Within HSE06 on r2SCAN geometries, an In atom (bonded to 5 O; to 6 O without the defect; 3.15 Å from the defect) at an O vacancy holding two H (charge +2; as one H on metal and a hydroxyl; the missing O was bonded to 2 In, 1 Ga and 1 Zn; nearest metals Zn at 1.8 Å, Ga at 1.9 Å, In at 2.8 Å, In at 2.8 Å and In at 3.2 Å) in amorphous In-Ga-Zn-O (In:Ga:Zn = 3:2:1) (remark: such values missed their lab check, which had only other elements; a learned potential made the glass) is found to have a ¹¹⁵In NQCC (C_Q) of 347 MHz. the second intermediate in the aqueous cleavage of the Mo-N bond of MoO2(OH)-NHMoO2OH (a cluster model of the oxidised surface of a nitride of Mo) by H2O2 (keeping its O-O bond) (3 further explicit waters, etchant at 1 mol/L, a path on which the metal first binds the new group; at this point: with the bond whole and a new group other than water on the metal) was studied in ωB97M-V/SMD//B3LYP-D4, where its WBI(Mo–N_leaving) equals 0.42, its IAO partial charge of the central Mo equals 1.82 e and its q_IAO(leaving N) equals -0.94 e. Within HSE06+D3(BJ), an O dangling bond (backed by one Al) near the interface of amorphous Al2O3 on monolayer WSe2 (1.0 Å into the amorphous Al2O3 from interface 2) (remark: one site in one model; one charge is only metastable; a nearby site is lower; a lower state of another sort isn't counted; includes a wider rearrangement of the stack; the defect moves or rebonds away from this site; not converged with the cell's size; this method missed its lab check; includes rebonding) is found to have a ΔQ (+1/-1) of 9.3 amu^½ Å. Within DD-RSH-CAM, Sr on Zr's site in HfZrO4 in Cmmm is found to have a maximum stable charge state, q_max of 2 e and a lowest stable charge state q of -2 e.